At the PBEsol level, the band of the Si-O stretch of OH bonded to Si (the lower in wavenumber of 2 such; 2 modes per cell) at the reacting site after the step O-SiMe3* + Sn(NMe2)4 → O-Sn(NMe2)3* + SiMe3(NMe2) (earlier: SiMe3(NMe2) binds at O-H and loses NMe2 as HNMe2) on alpha-cristobalite SiO2 (101) surface carrying 4.9 × 10¹⁴ single silanols/cm² (in-plane cell area of 1.6 nm²) (remark: the product may have lower forms) shows a mean length of the stretching bonds of 1.637 Å.